{"formula": "a free-standing (001) film of 6 cation layers cut from antipolar orthorhombic (Pbca) Hf0.5Zr0.5O2", "case": "indexed on a 10.0 × 5.2 × 5.1 Å cell, Hf and Zr in alternate planes, at +1.5% biaxial strain, bare", "xc": "r2SCAN+rVV10", "remark": "not checked against measurements", "mean bond length in cation layer 1 (counted from the surface, mean of both faces) [Å]": 2.059, "mean bond length in cation layer 2 (counted from the surface, mean of both faces) [Å]": 2.153, "mean bond length in cation layer 3 (counted from the surface, mean of both faces) [Å]": 2.151}
{"formula": "gas-phase reaction As(SiMe3)Cl2 → AsCl2 + SiMe3", "xc": "a collision-limit estimate on r2SCAN-D4//PBE0-D3(BJ)", "remark": "not checked against measurements", "log10 of an upper bound on the high-pressure rate constant in s⁻¹ (200 °C)": -8.0, "log10 of an upper bound on the high-pressure rate constant in s⁻¹ (300 °C)": -3.3, "log10 of an upper bound on the high-pressure rate constant in s⁻¹ (400 °C)": 0.0}
{"formula": "gaseous Mo(CO)6⁻", "case": "doublet, anion of: hexacarbonylmolybdenum", "xc": "ωB97X-D3(BJ)", "shortest Mo-C distance (center to ligand) [Å]": 1.968, "longest Mo-C distance (center to ligand) [Å]": 2.347, "smallest C-Mo-C angle [degrees]": 79, "largest C-Mo-C angle [degrees]": 175}
{"formula": "amorphous SiO2 with 4.1 OH/nm²", "case": "reaction [C4H12NSi]* + Ru(PhEt)(Et-chd) → [C4H12NSi]Ru(PhEt)* + Et-chd (Ru(PhEt)(Et-chd) = (1-ethyl-1,4-cyclohexadiene)(ethylbenzene)ruthenium) at a full inhibitor layer of bis(dimethylamino)dimethylsilane (bound by SiMe2(NMe2)2 + H* → SiC4H12N* + C2H7N; 2.1 per nm²), less one molecule per cell,, 1.45 nm² supercell, gas pressure 10 Pa", "xc": "transition-state theory on r2SCAN+rVV10", "remark": "not checked against measurements; a spectator ligand has slipped on or left its metal; from a constrained structure, not a true saddle; one patch of a glass that a learned potential made; the reference layer relaxed to a lower form; the slab has a lower form; the true top may be higher; with estimated vibrations", "log10 of the prefactor of the reaction from the adsorbed state in s⁻¹ (250 °C)": 13.0, "log10 of the rate constant of the reaction from the adsorbed state in s⁻¹ (250 °C)": -22.4}
{"formula": "Ru(0001) with a quarter monolayer of atomic oxygen adsorbed at hcp hollows in a (2×2) arrangement", "case": "Mo atom (in ClMoO2; bonded to 2 O and Cl, and to O of the surface) of reacted MoO2Cl2 (split into ClMoO2 (on O and Ru) and Cl (on Ru)), surface coverage 0.99 nm⁻²", "xc": "RPBE ΔSCF on r2SCAN+rVV10 geometries", "remark": "its lab check passed, but had no case like this; its calibration, in a metal, may not carry over; other products may be lower; less sure for a transition metal in a compound", "core-level Mo 3d5/2 binding energy (from the Fermi level, calibrated to one measured line) [eV]": 229.73}
{"formula": "a-InGaZnO4 at a low density of 5.24 g/cm³", "case": "nearest metal to an H on metal at an O vacancy holding two H (charge 0)", "xc": "HSE06 ΔSCF on r2SCAN geometries", "remark": "not checked against measurements; a learned potential made the glass; most sites include a lasting rearrangement of the glass", "core-level Zn 2p binding-energy shift (relative to its element's mean in the defect-free film, mean over 5 sites where that is Zn) [eV]": 0.03, "core-level Zn 2p binding-energy shift (relative to its element's mean in the defect-free film, lowest of 5 sites where that is Zn) [eV]": -0.38, "core-level Zn 2p binding-energy shift (relative to its element's mean in the defect-free film, highest of 5 sites where that is Zn) [eV]": 0.65, "scatter (1σ) of the core-level Zn 2p binding-energy shift (over 5 sites where that is Zn) [eV]": 0.38}
{"formula": "monoclinic P21/c Hf0.5Zr0.5O2 with uncompensated V_O on 1.56% of the O sites", "case": "polar-phase (111) in-plane lattice, ε_∥ = -2%, this phase in its lowest-energy epitaxial orientation, single quasirandom Hf16Zr16O63 supercell", "xc": "r2SCAN+rVV10", "remark": "the monoclinic phase is strongly distorted", "mean Bader charge of Hf [e]": 2.73, "mean Bader charge of Zr [e]": 2.61, "mean Bader charge of O [e]": -1.36}
{"formula": "anatase modification of TiO2", "case": "(001)-oriented film under -0.5% biaxial strain, space group I41/amd", "xc": "r2SCAN+rVV10", "remark": "not checked against measurements", "strain energy relative to the stress-free cell [meV per formula unit]": 1.5, "mean in-plane stress (positive if tensile) [GPa]": -1.5}
{"formula": "tetragonal SrTiO3", "sg": "I4/mcm, no. 140", "case": "V_Sr center, charge -1, spin 1/2, about C1 symmetry, nucleus: O with 2 Ti at 1.89 to 2.06 Å and 2 Sr at 2.64 to 2.74 Å, 2.71 Å from the atom with the most spin, mean of 2 alike", "xc": "r2SCAN on HSE06 geometries", "remark": "this charge is never the stable one; some of the distortion may be the host's own; in a test radical the isotropic part was over 25% off the all-electron value", "isotropic ¹⁷O hyperfine coupling a [MHz]": -8.58, "axial ¹⁷O hyperfine coupling b (A∥ = a + 2b) [MHz]": -8.89}
{"formula": "α-Al2O3", "sg": "R-3c, no. 167", "case": "Si_i center, q = +4, defect density 1×10²⁰ cm⁻³, without phonon-carrier scattering, orientational average", "xc": "HSE06 (partly with r2SCAN force constants) + T-matrix and Boltzmann transport", "remark": "the same calculation in r2SCAN missed its lab check on dopants that give free carriers; the defect's scattering is probably a little low", "lattice thermal conductivity at 300 K (with only the defect's force-constant change, as if it had no mass) [W/(m K)]": 27.1}
{"formula": "gaseous SiFBr", "case": "name: bromofluorosilylene", "xc": "ωB97X-D3(BJ)", "Hirshfeld charge on the Si atom [e]": 0.33, "Hirshfeld charge on the F atom [e]": -0.20, "Hirshfeld charge on the Br atom [e]": -0.13}
{"formula": "P in place of one Si atom in the top plane of the Mo/Si-terminated tetragonal MoSi2(110) surface", "xc": "BEEF-vdW on rescaled rev-vdW-DF2 geometries", "remark": "the same calculation in rev-vdW-DF2 missed its lab check on pure metals", "substitution energy (P taken from gaseous PH3 minus 3/2 H2, Si returned to solid Si) [eV]": -0.28, "segregation energy (from the like site 4.5 Å deep, negative if this site is favored) [eV]": -0.30}
{"formula": "aqueous reaction with reactants H2O2 and Si(SiH3)3(OSiH3) and products H2O and Si(SiH3)2(OSiH3)2", "case": "purely implicit solvation in pure water, undissociated molecules at 1 M", "xc": "r2SCAN-D4/SMD//B3LYP-D4", "remark": "checked against only a few measurements", "Gibbs energy of reaction at 25 °C [kJ/mol]": -503.5}
{"formula": "a-In-Ga-Zn-O (In:Ga:Zn = 10:1:1) containing an O_i defect", "case": "charge -2, as an oxide ion, with O bonded to In at 2.06 Å, In at 2.06 Å, In at 2.16 Å", "xc": "r2SCAN", "remark": "a learned potential made the glass", "highest harmonic wavenumber of the defect's atoms, with the host held [cm-1]": 595, "Bader charge of that O [e]": -1.29}
{"formula": "O dangling bond (backed by one Si) near the interface of SiO2 on Si(001) under 1.5% biaxial tension", "case": "depth in a-SiO2 = 5.4 Å, relative to interface 1", "xc": "r2SCAN", "remark": "one site in one model; shallow levels aren't counted", "stable charge across the gap of Si [e]": -1}
{"formula": "cubic diamond (C)", "case": "O_C–V_C center, charge -2, spin 1, about Cs symmetry, nucleus: C with 4 C at 1.54 to 1.55 Å, 4.42 Å from the atom with the most spin, mean of 2 alike", "xc": "r2SCAN on HSE06 geometries", "net spin on the atom (in its Voronoi cell) [electrons]": 0.027}